Simulation summary

Calculations on an O atom (bonded to 3 In and 1 Zn; 3.14 Å from the defect) at interstitial H (charge -1; as a hydroxyl; nearest metals Zn at 2.4 Å, Zn at 2.5 Å, Zn at 2.7 Å, In at 3.2 Å and Ga at 3.3 Å) in low-density non-crystalline InGaZnO$_{4}$ (mass density 5.53 g/cm³) with DFT (r2SCAN) (remark: such values missed their lab check; a learned potential made the glass; it may ionize in a larger cell; metals trap two of the electrons, and in HSE06 such forms are almost never as stable as charge +1; includes a lasting rearrangement of the glass) yield a ¹⁷O QCC (C_Q) of -2.95 MHz and an EFG asymmetry parameter η of 0.63.